{"formula": "Zn6Sb", "sg": "P4/mmm", "xc": "r²SCAN", "formation energy from the elements [eV atom⁻¹]": 0.07}